Computed values

According to GGA-PBEsol, Ba<sub>3</sub>Ge<sub>4</sub> in Immm, orthorhombic (1.5 GPa) has a density of states within about 0.2 eV of the Fermi energy of 0.547 states/eV per atom.